Simulation summary

Within HSE, a (001)-oriented B1 plutonium monoantimonide surface (film thickness 6.1 Å) is found to have a net magnetization of 2.5 μ_B/atom.
Within r²SCAN, a (010)-oriented Cu₄Pt₂Co surface [Immm] (film thickness 3.6 Å) is found to have a net magnetization of 0.4 μ_B/atom.
A sheet of CaMnCl4 [P2/m] (2 layers) was studied in r2SCAN+rVV10, where its net magnetization equals 0.8 μ_B/atom.
U3O8 [Cmmm] was studied in r²SCAN, where its net magnetization equals 0.2 μ_B/atom.
a (001)-oriented VZnO₃ surface [Pnma] (film thickness 7.5 Å) was studied in r²SCAN, where its net magnetization equals 0.2 μ_B/atom.
Within r²SCAN, a (110)-oriented AlCo₂Ru surface [Fm3̄m] (film thickness 8.2 Å) is found to have a net magnetization of 1.2 μ_B/atom.
FeCa₃O [Pm3̄m] was studied in LDA (VWN), where its net magnetization equals 0.5 μ_B/atom.
a (010)-oriented double perovskite OsScCa₂O₆ surface (film thickness 8.4 Å) was studied in HISS (remark: not the ground state), where its net magnetization equals 0.3 μ_B/atom.
Within r²SCAN, a (101)-oriented Ru₂EuAs₂ surface [I4/mmm] (film thickness 7.7 Å) is found to have a net magnetization of 1.5 μ_B/atom.
Within N12, BaMnP2S8 [P-3] is found to have a net magnetization of 0.2 μ_B/atom.
Within GAM, a (100)-oriented Ni₃Rh surface [Pmmn] (film thickness 8.2 Å) is found to have a net magnetization of 0.9 μ_B/atom.
Within r2SCAN+rVV10, CaFePC [P4/nmm] is found to have a net magnetization of 0.3 μ_B/atom.
The (100) surface of Pd2NiF8 [C2/m] (8.9 Å film) was studied in r²SCAN (remark: not the ground state; doubtful), where its net magnetization equals 0.2 μ_B/atom.
Within r²SCAN, a (10-10) film of FePt2 (about 13 Å thick, with Cr for the outermost Fe) is found to have a net magnetization of 1.4 μ_B/atom.
VBa₂O₄ [I4/mmm] was studied in GGA-PBEsol, where its net magnetization equals 0.1 μ_B/atom.
Within rVV10, a sheet of Sb2CrS6 [C2/m] (1 layer) is found to have a net magnetization of 0.2 μ_B/atom.
a (001)-oriented Fe₅Mn₂ surface [P1̄] (film thickness 12.3 Å) was studied in HSE, where its net magnetization equals 3.2 μ_B/atom.
Within LDA, sigma-nickel pyrophosphate [P2₁/c] (remark: not the ground state) is found to have a net magnetization of 0.4 μ_B/atom.
Within LDA (VWN), neptunium monophosphide [Pm3̄m] is found to have a net magnetization of 1.8 μ_B/atom.
RhCo₅Mo₂ [Amm2] was studied in r²SCAN, where its net magnetization equals 0.4 μ_B/atom.
Within r²SCAN, Mn2Ni10Al3Ga [Amm2] is found to have a net magnetization of 0.6 μ_B/atom.
Ir₄Fe₅ [I4/mmm] was studied in HSE (remark: not the ground state), where its net magnetization equals 1.8 μ_B/atom.
YMn2B2 [I4/mmm] was studied in GGA-PBEsol, where its net magnetization equals 0.3 μ_B/atom.
Within r2SCAN+rVV10, a (110)-oriented Al₂MnV surface [F4̄3m] (film thickness 8.3 Å) (remark: doubtful) is found to have a net magnetization of 0.2 μ_B/atom.